thermal ALD of iridium on Ir(111) with IrCl(CO)$_{3}$ as the precursor, followed by CH$_{3}$CH$_{2}$I and then H$_{2}$, doses: 10 Pa for 2 s then 100 Pa for 10 s then 100 Pa for 10 s, with 5 s purges | a mean-field microkinetic model on optB88-vdW//rev-vdW-DF2 (worse than guessing on published processes) (remark: this model missed its lab check; the model has no sink for the precursor's carbon, so any that stays limits growth; unlimited, CVD-like growth from an endless supply of gas, with solid C favoured) | net per-cycle Ir growth at 300 °C: 37 atoms/nm² | net per-cycle Ir growth at 400 °C: 1900 atoms/nm²
thermal ALD of IrSi on Si-terminated IrSi(011) (axes b < a < c) from Ir(C2H4)2Cp, then SiHCl3, then H2, doses: 10 Pa for 2 s then 100 Pa for 10 s then 100 Pa for 10 s, with 5 s purges | a mean-field microkinetic model on optB88-vdW//rev-vdW-DF2 (worse than guessing on published processes) (remark: this model missed its lab check; growth from the precursor alone may be false; the model has no sink for the precursor's carbon, so any that stays limits growth; no growth of IrSi, with solid SiC favoured; that may be false, as this functional puts deposition too far uphill; not yet steady) | net per-cycle Ir growth at 200 °C: 0.0061 atoms/nm² | net per-cycle Si growth at 200 °C: 0.017 atoms/nm²